[r2SCAN+rVV10] OH-terminated SiO2(101) (α-cristobalite, single silanols, 4.9 OH nm⁻²), etch step (*CH2)Si(CH3)3 + HCl(g) → *CH3 + SiCl(CH3)3(g) (HCl breaking the last Si-C back bond), 1.63 nm² surface cell (remark: not checked against measurements): adsorption energy before reaction (negative if bound) = -0.32 eV, reaction energy (from the separated reactants to the separated products) = -0.91 eV, reaction energy (from the separated reactants to the separated products, at the best site found) = -0.97 eV, reaction energy (from the separated reactants to the adsorbed products, before desorption) = -1.51 eV, desorption energy of the gaseous product = 0.60 eV
[HSE06-D3(BJ)//r2SCAN+rVV10] Si(100)-(2×1), with one H on each dimer atom, reaction Si-H* + CoCp2 → Si-C5H5* + CoH(C5H5) (ligand's swap with surface hydrogen), 1.18 nm² cell (remark: not checked against measurements): adsorption energy before reaction (negative if bound) = -0.60 eV, reaction energy (from the separated reactants to the separated products) = 1.20 eV, reaction energy (from the separated reactants to the separated products, at the best site found) = 1.11 eV, reaction energy (from the separated reactants to the adsorbed products, before desorption) = 0.50 eV, desorption energy of the gaseous product = 0.70 eV
[HSE06-D3(BJ)//r2SCAN+rVV10 with a ωB97M-V cluster correction] Ge(100)(2×1) with two Br atoms per dimer (one on each Ge), etch step (*Ge)2(*GeBr)GeBr + H(g) → (*Ge)(*GeBr)GeHBr + *Ge• (H• breaking the Ge-Ge back bond), 1.28 nm² surface cell (remark: not checked against measurements): adsorption energy before reaction (negative if bound) = 0.01 eV, reaction energy (from the separated reactants to the product) = -0.95 eV
[RPBE//r2SCAN+rVV10] β-Si3N4(0001) surface with 6.0 NH2 groups and 6.0 NH groups per nm², etch step (*N)2(*NH)Si(OCH3) + HCl(g) → (*N)2(*NH)SiCl + CH3OH(g) (HCl replacing OCH3), 1.50 nm² surface cell (remark: not checked against measurements; a proton is already shared or passed in the adsorbed state): adsorption energy before reaction (negative if bound) = -0.57 eV